A Ga atom (bonded to 4 O; 3.12 Å from the defect) at an O vacancy (charge +2; the missing O was bonded to 3 Ga; nearest metals Ga at 2.0 Å, Ga at 2.5 Å, Ga at 3.1 Å, Ga at 3.5 Å and Ga at 3.5 Å) in amorphous oxide of Ga and Zn in the atomic ratio 2:1 was studied in LAK on r²SCAN geometries (remark: such values missed their lab check; a learned potential made the glass), where its ⁷¹Ga quadrupole coupling C_Q (eQV_zz/h) equals 23.6 MHz.

Within HSE06, interstitial H near the interface of SiO2 on relaxed Si0.25Ge0.75(001) (1.2 Å into the amorphous SiO2 from interface 2, bonded to 1 Ge at charge +1, bonded to 1 Si at charge -1) (remark: one site in one model; its rebonding leaves an atom further out short of a bond) is found to have a total spin moment in charge state 0 of 1 Bohr magnetons, a d(H–Ge), shortest bond of the H atom, q = 0 of 1.536 Å, an intrinsic atomic orbital charge, H atom, q = 0 of -0.07 e and a maximum Hirshfeld spin moment on a single atom (Ge), charge state 0 of 0.46 Bohr magnetons.

Within PBEsol on HSE06 geometries, a vanadium-for-titanium substitution in rutile (TiO2) (charge -1, spin 1, about D2h symmetry, nucleus: Ti with 6 O at 1.92 to 2.02 Å, 3.54 Å from the atom with the most spin, mean of 4 alike) (remark: hardly checked against measurements for such a metal) is found to have an isotropic part of the ⁴⁷Ti hyperfine tensor of -0.52 MHz and an axial component of the ⁴⁷Ti hyperfine tensor, (A∥ − a_iso)/2 of -0.32 MHz.

Within RPBE, Zr diffusion in Cu (bulk) (remark: the same calculation in r2SCAN missed its lab check) is found to have a Q (formation + migration) of 1.39 eV.

gaseous SiH3(NHtBu) (name: (tert-butylamino)silane) was studied in G0W0@ωB97X-D3(BJ)//ωB97X-D3(BJ) (remark: not checked against measurements), where its IE of occupied level 14, numbered from the top with degenerate levels merged equals 22.5 eV, its IE of occupied level 15, numbered from the top with degenerate levels merged equals 24.4 eV and its IE of occupied level 16, numbered from the top with degenerate levels merged equals 27.6 eV.

a bilayer of WSiGeN4 (N-Si-N-W-N-Ge-N from the bottom) sliding from AbBcBbA BcCaCcB to AbBcBbA CaAbAaC stacking (sites lettered from the bottom, anions in capitals) was studied in HSE06-D3(BJ) on r²SCAN+rVV10 geometries (remark: not checked against measurements), where its shift in the vacuum electrostatic potential step, Δ(V_above − V_below) equals -245.8 mV and its reversible 2D polarisation P⊥ (half the absolute change in perpendicular dipole moment per unit area) equals 1.088 pC/m.

gaseous La(iPrCp) (name: (isopropylcyclopentadienyl)lanthanum) was studied in binary-encounter-Bethe (BEB) theory on G0W0 levels//ωB97X-D3(BJ) (remark: not checked against measurements; a ground state's spin is unsure; spin-contaminated), where its rate coefficient for ionization by electron impact (Maxwell–Boltzmann distribution, k_BT_e = 2 eV) equals 9.1e-15 m³/s, its rate coefficient for ionization by electron impact (Maxwell–Boltzmann distribution, k_BT_e = 3 eV) equals 3e-14 m³/s, its rate coefficient for ionization by electron impact (Maxwell–Boltzmann distribution, k_BT_e = 5 eV) equals 9.4e-14 m³/s and its rate coefficient for ionization by electron impact (Maxwell–Boltzmann distribution, k_BT_e = 10 eV) equals 3e-13 m³/s.

I transfer from adsorbed SiF2I2 to the Mo/Si-terminated tetragonal MoSi2(110) surface to give SiF2I* and I* was studied in rev-vdW-DF2, where its silicon-iodine distance in the activated complex (bond being broken) equals 3.31 Å, its magnitude of the imaginary frequency at the transition state in the rigid-slab approximation equals 29 1/cm, its net adsorbate charge at the transition state from Bader analysis equals -0.68 e and its ΔZPE‡ (forward) equals 0.00 eV.

TaCl5(ads) → TaCl4(ads) + Cl(ads) on TaSi2(10-12) (Si termination, H precoverage 13.8 nm⁻²) (periodic surface cell of 1.53 square nanometres) was studied in harmonic transition-state theory on optB88-vdW//rev-vdW-DF2 (remark: the same calculation in rev-vdW-DF2 missed its lab check on clean surfaces' barriers; the surface itself rearranges; any barrier to entering the layer is left out; may be too fast, as any rise to the separated fragments isn't counted), where its log10 of the unblocked reaction probability per gas-surface encounter at 300 °C (no blocking by the layer) equals -3.9.

Within HSE06-D3(BJ)//r²SCAN+rVV10, the reaction ZnEt2 → ZnEt* + Et* (dissociative adsorption) on single-layer h-BN (computational cell spanning 1.35 nm^2) is found to have a computed thin-slab band gap with surface states for the starting surface of 6.08 eV, a pre-reaction HOMO level of the slab relative to E_vac of -7.00 eV, a slab LUMO energy relative to vacuum before the reaction step of -0.93 eV, a computed thin-slab band gap with surface states for the activated complex of 5.10 eV and a computed gap between the highest occupied and lowest unoccupied levels of the thin slab bearing the adsorbed products (surface states included) of 4.87 eV.

A germanium-for-magnesium substitution in tetragonal ordered Mg0.5Zn0.5Se in P-4m2, tetragonal (alloy with ordered site occupancies) was studied in DD-RSH-CAM (remark: a charge may not be stable), where its photoluminescence linewidth at 300 K for recombination of a valence-band hole with the defect in charge state +1 equals 0.48 eV.

the intermediate in the aqueous cleavage of the Si-O bond of Si(OSiH3)3-OH (a cluster model of SiO2) by water (helped by NH4⁺) (3 further explicit waters, etchant at 1 mol/L, associative path; at this point: adduct) was studied in ωB97M-V/SMD//B3LYP-D4, where its Si(central)–O(leaving) Wiberg index equals 0.67, its intrinsic atomic orbital (IAO) charge on the Si center equals 1.85 e and its IAO atomic charge on the departing O atom equals -0.88 e.

C on O's site next to La on Zr's site in monoclinic ZrO2 in P21/c (charge +3, at a 3-fold site of O, C1 symmetry, local vibrational mode: the 3rd highest of 3) was studied in r2SCAN (remark: its lab check passed, but had no case like this; the structure may be metastable in r2SCAN), where its harmonic wavenumber ν̃ equals 863 1/cm and its ω_harm (¹²C → ¹³C at the defect's C) equals 858 1/cm.

Within rev-vdW-DF2, Al(CH3)2 on the CH3-modified Al3Ta(110) slab (aluminum termination, initial CH3 surface density 8.6 per nm²) (periodic surface cell of 1.4 square nanometres) (remark: the surface itself rearranges; the layer rearranges into a lower form than its reference; an adsorbed state may be short-lived; the layer has a lower arrangement that the search missed) is found to have a nearest surface Ta distance from adsorbate Al of 2.84 Å, a shortest bond from adsorbate Al to surface Al of 2.91 Å, a maximum Al-C bond length within the adsorbate of 2.02 Å and a C–H bond distance in the adsorbate of 1.10 Å.

An I atom (bonded to 3 Co of the surface) of reacted HI (split into I (on Co) and H (on Co)) on bare Co(0001) surface (1.19 nm⁻² coverage) was studied in r²SCAN ΔSCF on r²SCAN+rVV10 geometries (remark: not checked against measurements; other products may be lower), where its I 3d5/2 BE shift (after adding the work function of the surface without adsorbates, reference: I attached to H in HI vapor) equals -2.96 eV, its I 3d5/2 BE shift, initial-state part (adsorbate-free surface WF added, reference: I bonded to H in gas-phase HI) equals 0.81 eV and its I 3d5/2 BE shift due to final-state effects, referenced to I bound to H in HI vapor (WF of the adsorbate-free surface added to the BE) equals -3.77 eV.

Within DD-PBE0 on HSE06 geometries, a nitrogen-for-oxygen substitution neighboring a hafnium-for-silicon substitution in low quartz (SiO2) (charge +1, spin 1, about C1 symmetry, nucleus: Si with 3 O at 1.59 to 1.60 Å and 1 N at 1.81 Å, 1.81 Å from the atom with the most spin) is found to have a N↑ − N↓ in the atom's Voronoi cell of 0.008 electrons.

The etch reaction LaCl3(s) + N2H4(g) → LaCl3(N2H4)(g) of bulk LaCl3 in P63/m was studied in r²SCAN+rVV10, where its overall reaction energy per removed atom equals 2.15 eV.

B on Ga's site next to In on Ga's site in wurtzite GaN in P63mc (charge +1, spin 1/2, about C1 symmetry, nucleus: Ga with 4 N at 1.91 to 1.93 Å, 1.93 Å from the atom with the most spin) was studied in PBEsol on HSE06 geometries, where its e²qQ/h for ⁶⁹Ga equals 9.93 MHz and its N↑ − N↓ in the atom's Voronoi cell equals -0.001 electrons.

Within r²SCAN-D4/SMD//B3LYP-D4 with no outer waters, the aqueous conversion of [Fe(C10H13N2O8)(H2O)] (distorted octahedral, sextet, ligand bound by 2 amine N and 3 carboxyl O, protonated at carboxyl O) to [Fe(C10H13N2O8)] (octahedral, sextet, ligand bound by 2 amine N and 4 carboxyl O, protonated at carboxyl O) (balanced by liquid water; ligand, in any protonation state: ethylenediaminetetraacetate) (remark: not checked against measurements) is found to have a standard Gibbs free energy change at 25 °C of -2.4 kJ mol⁻¹.

the gas-phase ion-pair formation e⁻ + Co(EtCp)H → Co(EtCp)⁺ + H⁻ + e⁻ was studied in CCSD(T)//ωB97X-D3(BJ) (remark: not checked against measurements), where its thermochemical threshold at 0 K equals 8.86 eV.

Within HSE06, w-GaN:Cr with Cr at 16.7% of cation sites (unstressed, disorder represented by a single Ga40Cr8N48 quasirandom cell) (remark: not checked against measurements) is found to have a lattice parameter a of 3.205 Å and a cell parameter c of 5.145 Å.

A Zn atom (with a share of the trapped electrons; neighbours O at 1.98, 2.03 and 2.08 Å; nearest metal Zn at 2.49 Å; 2.49 Å from the defect) at interstitial H (charge -1; as a hydroxyl; nearest metals Zn at 2.2 Å, Zn at 2.4 Å, Zn at 2.5 Å, Zn at 2.5 Å and Zn at 2.6 Å) in amorphous oxide of In and Zn in the atomic ratio 1:3 was studied in LAK ΔSCF on r²SCAN geometries (remark: not checked against measurements; a learned potential made the glass; it may ionize in a larger cell; metals trap two of the electrons, and in HSE06 such forms are almost never as stable as charge +1; without the cell's charged background, about 0.2 eV higher per unit of positive charge), where its Zn 2p XPS binding energy shift vs. the mean over Zn atoms in the defect-free film equals 0.15 eV.

Within harmonic transition-state theory on rev-vdW-DF2, CNH* dissociation to CN* + H* at the (111) surface of platinum (remark: this method missed its lab check on barriers) is found to have a log₁₀ of the forward rate constant kf (s⁻¹) at 200 °C of 1.8, a log₁₀ of the forward rate constant kf (s⁻¹) at 300 °C of 3.7, a log₁₀ of the forward rate constant kf (s⁻¹) at 400 °C of 5.0 and a log10 of the reverse rate coefficient in s⁻¹ per surface site at 300 °C, for unit coverages of the reacting species of 7.8.

a perovskite superlattice with BaTiO3 and BaZrO3 layered parallel to the (111) plane (3/1 stacking of cation planes, stress-free, space group P1, pseudocubic axes a ≤ b ≤ c, single domain, 0 K, fixed strain) was studied in PBEsol (remark: the same calculation in r2SCAN+rVV10 missed its lab check; functionals give different space groups; the cell is polar, so this may be a frozen ferroelectric's response), where its smallest principal value of the zero-frequency dielectric tensor equals 56.2, its intermediate principal static dielectric constant equals 105 and its largest principal component of the total (electronic + ionic) static dielectric tensor equals 195.

Within r2SCAN, Sn dissolved in cubic ruthenium silicide (RuSi) in Pm-3m, cubic (chemical-potential range limited by precipitation of the pure elements or by vacancies forming spontaneously, without other compounds as competing phases) (remark: this method missed its lab check; may not be converged with the cell's size; this route is in doubt) is found to have an equilibrium activation energy Q for diffusion via Ru vacancies in the Ru-rich limit, measured from its lowest-energy site of 7.07 eV and an equilibrium activation energy Q for diffusion via Ru vacancies in the Si-rich limit, measured from its lowest-energy site of 6.26 eV.

Si dangling bond with two Si and one O back bonds near the Si(001)/HfO2 interface (0.4 Å into the Si from interface 1, the upper (001) face of Si against HfO2, total charge 0, reaction: Si• + HCl → Si-Cl + H) was studied in HISS (remark: one path at one site in one model; the released atom ends up bonded, not free; an end point may not be fully relaxed; the path dips below its start; the path dips below its end; the products have a lower arrangement; not checked against measurements), where its energy of reaction (final minus initial state) equals -0.79 eV.

Within HSE06 on r²SCAN geometries, an O atom (bonded to 1 In and 2 Ga; 2.69 Å from the defect) at interstitial H (charge +1; as a hydroxyl; nearest metals Zn at 2.4 Å, Zn at 2.4 Å, In at 2.5 Å, In at 2.6 Å and Ga at 2.7 Å) in amorphous In-Ga-Zn oxide (In:Ga:Zn = 2:1:2) (remark: such values missed their lab check; a learned potential made the glass) is found to have a ¹⁷O quadrupole coupling constant (C_Q) of 4.97 MHz.

N2O adsorbed on fluorinated bixbyite In2O3(111), with 3.4 bridging F per nm² (coverage 0.56 per nm², intact) was studied in r²SCAN+rVV10, where its E_def(surface) equals 0.02 eV, its ΔE_def of the adsorbate equals 0.01 eV, its interaction energy of adsorbate and substrate frozen in their adsorbed geometries equals -0.49 eV, its nonlocal dispersion contribution to the adsorption energy equals -0.16 eV, its ΔZPE of adsorption equals 0.02 eV and its highest adsorbate harmonic frequency equals 2356 1/cm.

Within LAK on r²SCAN geometries, an O atom (bonded to 2 Ga and 1 Zn; 3.76 Å from the defect) at interstitial H (charge -1; as a hydroxyl; nearest metals Zn at 2.3 Å, Zn at 2.4 Å, In at 2.6 Å, Ga at 2.6 Å and Ga at 2.7 Å) in amorphous In-Ga-Zn oxide (In:Ga:Zn = 2:3:1) (remark: such values missed their lab check; a learned potential made the glass; metals trap two of the electrons, and in HSE06 such forms are almost never as stable as charge +1; includes a lasting rearrangement of the glass; the sign means little, as η is near 1) is found to have a ¹⁷O quadrupole coupling constant (C_Q) of 5.83 MHz.

the gas-phase ion-pair formation e⁻ + CoCp(CO)(NMe3) → Co(CO)(NMe3)⁺ + Cp⁻ + e⁻ was studied in ωB97M-V//ωB97X-D3(BJ) (remark: not checked against measurements; the double hybrid and the other functionals disagree; a ground state's spin is unsure), where its thermochemical threshold at 0 K equals 6.66 eV.

Mg and Sn co-doped wurtzite GaN (12.5% and 12.5% of cation sites, respectively) (unstressed, disorder represented by a single Ga36Mg6Sn6N48 quasirandom cell) was studied in HSE06 on r²SCAN+rVV10 geometries (remark: this method missed its lab check), where its computed energy band gap (counting any defect levels) equals 2.09 eV.

the reaction Ni(iPr-amd)2(g) + AlI3(g) → NiAl(s) + HiPr-amd(g) + CH3CHCH2(g) + 2/3 CH3CCH(g) + CH3CN(g) + HCN(g) + 5/3 H2(g) + 3/2 I2(g) (HiPr-amd: N,N'-diisopropylacetamidine, iPr-amd: N,N'-diisopropylacetamidinate) was studied in rev-vdW-DF2 (remark: this method missed its lab check, putting depositions too far uphill), where its reaction energy without zero-point or thermal corrections equals 5.80 eV, its Gibbs free energy change at 200 °C for gaseous reactants and products each at 1 bar equals 0.73 eV, its Gibbs free energy change at 300 °C for gaseous reactants and products each at 1 bar equals -0.18 eV and its Gibbs free energy change at 400 °C for gaseous reactants and products each at 1 bar equals -1.08 eV.